| crystal | system | method | remark | result |
|---|---|---|---|---|
| amorphous oxide of In and Zn in the atomic ratio 5:1 | In atom (bonded to 5 O at 2.08 to 2.22 Å), defect-free quenched configuration #7 | HSE06 on r2SCAN geometries | such values missed their lab check, which had only other elements; a learned potential made the glass | quadrupole coupling C_Q of ¹¹⁵In -206 MHz |
| In-Ga-Zn oxide (amorphous, 3:2:1 metal atomic ratio) | In atom (bonded to 5 O; 3.77 Å from the defect) at an O vacancy (charge +2; the missing O was bonded to 1 In, 1 Ga and 2 Zn; nearest metals Ga at 2.3 Å, Zn at 2.3 Å, Zn at 2.5 Å, In at 2.6 Å and Zn at 3.1 Å) | LAK on r2SCAN geometries | such values missed their lab check, which had only other elements; a learned potential made the glass; the sign means little, as η is near 1 | quadrupole coupling C_Q of ¹¹⁵In 290 MHz |
| amorphous oxide of In and Ga in the atomic ratio 2:1 | In atom (bonded to 5 O; 3.65 Å from the defect) at an O vacancy (charge 0; the missing O was bonded to 2 In and 1 Ga; nearest metals In at 1.7 Å, Ga at 1.9 Å, In at 2.4 Å, In at 3.4 Å and In at 3.4 Å) | HSE06 on r2SCAN geometries | such values missed their lab check, which had only other elements; a learned potential made the glass; it may ionize in a larger cell | quadrupole coupling C_Q of ¹¹⁵In -178 MHz |
| amorphous In2O3 | In atom (bonded to 5 O at 2.04 to 2.19 Å), defect-free quenched configuration #7 | DFT-r2SCAN | such values missed their lab check, which had only other elements; a learned potential made the glass | quadrupole coupling C_Q of ¹¹⁵In 176 MHz; field-gradient asymmetry η 0.86 |
| amorphous oxide of In and Zn in the atomic ratio 1:3 | In atom (bonded to 6 O; 4.00 Å from the defect) at an O vacancy with one H 3.2 Å away (charge -1; as H on metal; the missing O was bonded to 4 Zn; the metals nearest to the vacant site are Zn at 1.5 Å, Zn at 1.6 Å, Zn at 2.0 Å, Zn at 2.7 Å and Zn at 3.2 Å) | LAK on r2SCAN geometries | such values missed their lab check, which had only other elements; a learned potential made the glass; it may ionize in a larger cell; metals trap two of the electrons, and in HSE06 such forms are almost never as stable as charge +1 | quadrupole coupling C_Q of ¹¹⁵In -153 MHz |
| In-Ga-Zn oxide (amorphous, 1:2:1 metal atomic ratio) | In atom (bonded to 5 O; 3.29 Å from the defect) at an O vacancy holding two H (charge 0; as two H on metals; the missing O was bonded to 2 In, 1 Ga and 1 Zn; nearest metals Zn at 2.1 Å, In at 2.2 Å, Ga at 2.3 Å, In at 2.4 Å and In at 3.3 Å) | DFT-r2SCAN | such values missed their lab check, which had only other elements; a learned potential made the glass | quadrupole coupling C_Q of ¹¹⁵In 85 MHz; field-gradient asymmetry η 0.85 |
| In-Ga-Zn oxide (amorphous, 2:1:2 metal atomic ratio) | In atom (bonded to 4 O and 1 H; to 5 O without the defect; 1.82 Å from the defect) at an O vacancy with one H 2.2 Å away (charge -1; as H on metal; the missing O was bonded to 2 In and 1 Zn; the metals nearest to the vacant site are Zn at 1.7 Å, In at 2.0 Å, In at 2.4 Å, Zn at 2.9 Å and Ga at 3.5 Å) | HSE06 on r2SCAN geometries | such values missed their lab check, which had only other elements; a learned potential made the glass; metals trap two of the electrons, and in HSE06 such forms are almost never as stable as charge +1 | quadrupole coupling C_Q of ¹¹⁵In 281 MHz |
| amorphous oxide of In and Ga in the atomic ratio 1:5 | In atom (bonded to 5 O; to 6 O without the defect; 3.74 Å from the defect) at interstitial H (charge -1; as H on metal; nearest metals Ga at 1.6 Å, Ga at 2.3 Å, Ga at 2.4 Å, Ga at 2.8 Å and Ga at 3.0 Å) | HSE06 on r2SCAN geometries | such values missed their lab check, which had only other elements; a learned potential made the glass; usually not the lowest form at this charge | quadrupole coupling C_Q of ¹¹⁵In 362 MHz |